formula, system, theory, remark, result
CH₃C(CH₂)NCHC adspecies on the Si termination of NiSi₂(111), -, rev-vdW-DF2, -, "d(C_ads–Si_surf), shortest 1.82 angstrom; d(C_ads–Ni_surf), shortest 1.99 angstrom; d(N_ads–Si_surf), shortest 1.94 angstrom; longest C-C bond length in the adsorbate 1.50 angstrom; maximum C-N bond length within the adsorbate 1.45 angstrom"
"phenol adsorbed on bare CoSi2(111), ending in a Si-Co-Si trilayer", molecularly adsorbed at 0.91 per nm², rev-vdW-DF2, -, length of the shortest adsorbate-to-surface C-Si bond 1.97 angstrom
CpH adsorbed on Si-terminated PtSi(011) (axes b < a < c), -, rev-vdW-DF2, -, "d(C_ads–Si_surf), shortest 1.94 angstrom; longest C-C bond length in the adsorbate 1.56 angstrom"
CH₂OH adspecies on the Si termination of NbSi₂(10-12), -, rev-vdW-DF2, -, "d(C_ads–Si_surf), shortest 1.93 angstrom; d(O_ads–Nb_surf), shortest 2.32 angstrom; length of the C–H bond in the adsorbed state 1.10 angstrom; length of the C–O bond in the adsorbed state 1.47 angstrom; length of the O–H bond in the adsorbed state 0.98 angstrom"
CHNCH adsorbate on the silicon-terminated (112) face of tetragonal-phase MoSi₂, -, rev-vdW-DF2, the surface itself rearranges, "d(C_ads–Si_surf), shortest 1.85 angstrom; d(N_ads–Si_surf), shortest 1.88 angstrom; length of the C–H bond in the adsorbed state 1.09 angstrom; maximum C-N bond length within the adsorbate 1.39 angstrom"
cyclo-C(CH₂CH₃)(SiH₃)CHCHCHCH adsorbed on the Ni/Si-terminated NiSi(111) surface, -, rev-vdW-DF2, "some starts fell apart, so it may be short-lived", "d(C_ads–Si_surf), shortest 1.90 angstrom; d(C_ads–Ni_surf), shortest 2.11 angstrom; longest C-C bond length in the adsorbate 1.55 angstrom; length of the C–Si bond in the adsorbed state 1.93 angstrom; maximum Si-H bond length within the adsorbate 1.50 angstrom"
CH₃/C54-TiSi₂(001) adsorption system with a bare substrate, molecularly adsorbed at 0.64 per nm², rev-vdW-DF2, "the thin slab distorts; the surface is metastable, as it has a lower form", length of the shortest adsorbate-to-surface C-Si bond 1.96 angstrom
CH₃CH₂CHC adsorbate on the silicon-terminated (112) face of tetragonal-phase WSi₂, -, rev-vdW-DF2, -, "d(C_ads–Si_surf), shortest 1.86 angstrom; d(C_ads–W_surf), shortest 2.27 angstrom; longest C-C bond length in the adsorbate 1.52 angstrom"